First-principles data

* LaAlH6 [R-3m]: DFT-r2SCAN H 1s electron count per atom (filled states) 1.2, VBM-referenced center of mass of the occupied H 1s partial DOS -2.44 eV
* PdCu5Au6 [Cmmm]: DFT-r2SCAN orbital-resolved DOS at E_F for Pd 4d (eV⁻¹ per Pd atom) 0.28, orbital-resolved DOS at E_F for Cu 3d (eV⁻¹ per Cu atom) 0.10, orbital-resolved DOS at E_F for Au 5d (eV⁻¹ per Au atom) 0.095
* TlOBr [Pmmn]: r2SCAN+rVV10 O 2p electron count per atom (filled states) 4.9, VBM-referenced center of mass of the occupied O 2p partial DOS -1.92 eV
* SrFeF6 [P-1]: r2SCAN+U net spin moment 0.5 Bohr magnetons per atom
* Cs3AuCl2 [Immm]: r2SCAN with spin–orbit coupling spin-splitting energy ΔE (VB) 0.00 meV, valence-band spin-splitting coefficient α 0.00 eV Å, CB spin splitting 0.00 meV, spin-splitting coefficient α_CB 0.00 eV Å
* Sr2FeRuO6 [Fm-3m]: r2SCAN+U shortest Ru–O distance 1.94 Å, shortest Fe–O distance 1.99 Å, shortest Sr–O distance 2.78 Å
* Cu(AsF6)F [Imma]: DFT-r2SCAN average electron effective mass 9.50 m₀
* Ti2NbZn [P4/mmm]: DFT-r2SCAN absorptive part of the interband relative permittivity at 3 eV 14, absorptive part of the interband relative permittivity at 5 eV 9.5
* Sr3PbNiO6 [R-3c]: r2SCAN+U abs(C_Q) for O 4.28 MHz, position of the highest-frequency peak in the oxygen NQR spectrum 1.23 MHz
* Au2SnTe3 [P-3m1]: r2SCAN+rVV10 ρλ figure of merit along the worst transport axis 19.0 ×10⁻¹⁶ Ω m²
* Ti5Tc4Cu [P4/mmm]: DFT-r2SCAN absorptive part of the interband relative permittivity at 0.5 eV 76, absorptive part of the interband relative permittivity at 0.75 eV 50, absorptive part of the interband relative permittivity at 1 eV 27, absorptive part of the interband relative permittivity at 1.25 eV 19, absorptive part of the interband relative permittivity at 1.5 eV 21, absorptive part of the interband relative permittivity at 2 eV 26
* LaAsSe [Cmce]: r2SCAN+rVV10 shortest As–As distance 2.48 Å, shortest La–Se distance 2.98 Å
* Bi2AlSe4Br [C2/m]: r2SCAN shifted to the HSE06 gap with spin–orbit coupling calculated excess of the optical onset over the energy gap 0.21 eV, E_onset (direct absorption, α = 10/μm) 2.08 eV, direct contribution to the absorption coefficient at 589 nm 11 per μm, photovoltaic efficiency limit of a 0.5 μm film from direct optical transitions 24.5 %
* Sr2NiRh3As4 [P-4m2]: DFT-r2SCAN width of the hyperbolic region 0.00 eV, avg. Im ε_inter for λ from 800 to 2500 nm 31
* rubidium hexafluorobismuthate (RbBiF6) [R-3]: DFT-HSE06 calculated VBM–CBM gap 5.3 eV
* Y3MnInS7 [P6_3]: DFT-r2SCAN electron DOS mass m_de 3.4 m₀, CB effective density of states at room temperature 1.6e+20 per cm³, energy distance to the next-lowest conduction band with the same spin orientation 0.00 eV, m_h* 3.2 m₀, density-of-states mass m_d* for holes 4.7 m₀, effective DOS N_v (T = 300 K) 2.6e+20 per cm³
* SrLa2Co [R3m]: DFT-r2SCAN d ln μ/d ln V of the magnetic moment μ -0.32, bulk modulus B 20.9 GPa
* Na2YInBr6 [R3]: r2SCAN+rVV10 hole eff. mass (ab plane) 3.2 m₀, m*_h,∥c 4.5 m₀
* PbHgMn2Cl8 [P2/m]: r2SCAN+U+rVV10 spacing between the uppermost valence band and the next one of like spin 0.01 eV
* Li6MgBr2Cl6 [Fm-3m]: DFT-r2SCAN average volume of lithium atoms by Bader partitioning 3.8 Å³, average volume of magnesium atoms by Bader partitioning 5.4 Å³, average volume of bromine atoms by Bader partitioning 35.1 Å³, average volume of chlorine atoms by Bader partitioning 31.6 Å³
* C15H14BrCuN3O2 [P-1]: r2SCAN+rVV10 hole mass along the a-axis 3.4 m₀
* C6H10N2S2 [C2/c]: r2SCAN+rVV10 electron effective mass along the b axis 3.1 m₀, effective electron mass at 7° to the [10−1] direction 6.1 m₀, effective electron mass at 8° to the [101] direction 26 m₀
* Bi3SBr7 [P3m1]: DFT-HSE06 calculated minimum direct band gap 3.13 eV, calculated band gap with SOC 2.17 eV, calculated direct gap E_g,dir with spin-orbit coupling included 2.30 eV
* CaFe3Ge2 [P6_3/mmc]: DFT-r2SCAN orbital-resolved DOS at E_F for Ca 3d (eV⁻¹ per Ca atom) 0.42, orbital-resolved DOS at E_F for Fe 3d (eV⁻¹ per Fe atom) 0.79, orbital-resolved DOS at E_F for Ge 4s (eV⁻¹ per Ge atom) 0.025, orbital-resolved DOS at E_F for Ge 4p (eV⁻¹ per Ge atom) 0.26